- H interstitial in low-density amorphous InGaZnO4 (4.75 g/cm³), 168-atom sample no. 3, Fermi level at the conduction band minimum, against ½H2: r²SCAN (remark: a learned potential made the glass; not checked against measurements) site-minimum formation energy, charge +1 -1.16 eV, defect formation energy at the lowest-energy site (q = -1, only the hydride counted for q = -1) 0.32 eV
- splitting of SiCl3CH3* into CH3* and SiCl3* on the TaSi2(10-12) surface with silicon as the outermost layer: optB88-vdW//rev-vdW-DF2 (remark: not checked against measurements) ΔE_rxn (species adsorbed separately) -0.35 eV
- ruthenium (10-11) surface with adsorbed NH3, 0.93 nm² cell: rev-vdW-DF2 work function at a coverage of 4.3 per nm² 2.60 eV, mean atoms-in-molecules (Bader) net charge per adsorbate at 4.3 per square nanometre 0.04 e, work function at a coverage of 5.4 per nm² 2.48 eV, mean atoms-in-molecules (Bader) net charge per adsorbate at 5.4 per square nanometre 0.01 e, work function at a coverage of 6.5 per nm² 2.42 eV, mean atoms-in-molecules (Bader) net charge per adsorbate at 6.5 per square nanometre -0.02 e
- α-quartz SiO2 (P3221), C on Si's site next to interstitial O, charge -1, spin 1/2, about C1 symmetry, nucleus: O with 1 C at 1.32 Å and 1 Si at 1.84 Å, part of the defect, 2.17 Å from the atom with the most spin: HSE (remark: this charge is never the stable one) isotropic ¹⁷O HFCC -32.7 MHz, oxygen-17 anisotropic hyperfine constant b, defined by A∥ = a + 2b -28.3 MHz, eQV_zz/h at the ¹⁷O nucleus -10.0 MHz, asymmetry parameter η 0.38, net spin within the atom's Voronoi cell 0.146 electrons, l = 0 projected spin population in the atom's PAW sphere 0.005 electrons
- 4H-CSi, substitutional Pd impurity at the Si site (Pd_Si), on the hexagonal site of Si, net spin 1 μB at charge +1 and 2 μB at charge 0: HISS (remark: this method missed its lab check) (+/0) defect level above the top of the valence band 1.10 eV, (+/0) defect level below the bottom of the conduction band 2.58 eV
- initially bare Rh(100), after adsorbing 7.0 O per nm², reaction 1/2 O2(g) → O(surface), 1.15 nm² cell: r2SCAN+rVV10 (remark: this method missed its lab check; its electronic state is in doubt) ΔEr averaged over coverage from 0 to this value -2.16 eV, average reaction energy from 3.5 per nm² to this coverage -1.98 eV
- reaction Mo(CH3)Cp2Cl* + H* → MoCp2Cl* + CH4* on Mo(110): harmonic transition-state theory on rev-vdW-DF2 (remark: this method missed its lab check on barriers; the barrier may be far too high, as the path may not begin at the reactant's lowest pose) log₁₀(k1/s⁻¹), forward step, per site with θ = 1 for each adsorbed reactant, T = 200 °C -11.3, log₁₀(k1/s⁻¹), forward step, per site with θ = 1 for each adsorbed reactant, T = 300 °C -7.1, log₁₀(k1/s⁻¹), forward step, per site with θ = 1 for each adsorbed reactant, T = 400 °C -4.1, log10(k_rev/s⁻¹) at 300 °C, per site at unit coverages -5.0
- ferroelectric orthorhombic HfO2, substitutional C impurity at the O site (C_O), charge +1, spin 1/2, on the O site with 4 Hf at a mean 2.18 Å, about C1 symmetry, nucleus: O with 1 C at 1.44 Å and 4 Hf at 2.13 to 2.74 Å, 1.44 Å from the atom with the most spin: r2SCAN on HSE06 geometries (remark: the electron may be partly the host's own) eQV_zz/h at the ¹⁷O nucleus -7.98 MHz, net spin within the atom's Voronoi cell 0.101 electrons
- beta-N4Si3, N self-interstitial (N_i), charge 0, spin 1/2, about Cs symmetry, nucleus: Si with 4 N at 1.70 to 1.71 Å, 2.81 Å from the atom with the most spin: PBEsol on HSE06 geometries (remark: the isotropic part lacks core polarization) A_iso(²⁹Si) 14.6 MHz, b(²⁹Si) (A∥ = a + 2b) 0.40 MHz
- Al3Sc (Pm-3m), free-standing (111) nanofilm (thickness 1.18 nm), 5 atomic layers, with 3.5 H atoms/nm² adsorbed in an ordered layer on the top face, 300 K, current along [1-21]: RPBE on rescaled r2SCAN geometries (remark: not checked against measurements) ballistic-limit G/W 4.74 G₀/nm, area-specific ballistic conductance G_bal/A 0.307 ×10¹⁵ S/m², ballistic conductance per area normalized to the bulk value 0.553, relative conductivity σ/σ_bulk (constant-τ approximation, same τ for both) 0.301, fraction of the adsorbate-free film's ballistic conductance along the same lattice direction 0.901
- amorphous InGaZnO_x (In/Ga/Zn molar ratio 5/1/3), O atom (bonded to 3 In and 1 Ga; 3.05 Å from the defect) at interstitial H (charge +1; as a hydroxyl; nearest metals Zn at 2.4 Å, In at 2.7 Å, Ga at 2.8 Å, In at 2.8 Å and Zn at 3.0 Å): LAK on r2SCAN geometries (remark: such values missed their lab check; a learned potential made the glass) ¹⁷O NMR quadrupolar coupling parameter C_Q 2.12 MHz
- amorphous In-Ga-Zn oxide (In:Ga:Zn = 1:3:6), O atom (bonded to 1 In and 3 Zn at 1.91 to 2.22 Å), defect-free, quenched sample 1: r2SCAN with semicore states (remark: such values missed their lab check; a learned potential made the glass) ¹⁷O NMR quadrupolar coupling parameter C_Q -3.51 MHz